{"formula": "gaseous FeOCl⁺", "case": "quintet, cation of: chlorooxoiron", "xc": "ωB97X-D3(BJ)", "interatomic distance d(Fe-O) [Å]": 1.558, "interatomic distance d(Fe-Cl) [Å]": 2.023, "Cl–Fe–O valence angle [°]": 108}
{"formula": "gaseous Fe(OAc)2⁺", "case": "sextet, cation of: bis(acetato)iron", "xc": "ωB97X-D3(BJ)", "Fe–O distance (center to ligand) [Å]": 1.933, "min ∠O-Fe-O [°]": 68, "θ_max(O–Fe–O) [°]": 133}
{"formula": "gaseous Fe(thd)2", "case": "thd: 2,2,6,6-tetramethyl-3,5-heptanedionato", "xc": "PBE0-D3(BJ)", "R(Fe-O), central atom-ligand [Å]": 1.946, "IAO net atomic charge on the central iron atom [e]": 1.40, "Bader partial charge on the Fe centre [e]": 1.51}